Computed values

- cubic ordered Al0.75In0.25N in #215: DFT-LDA (remark: doubtful: it includes the strain energy of another functional's geometry) mixing enthalpy with respect to F-43m InN and F-43m AlN 48.90 meV per atom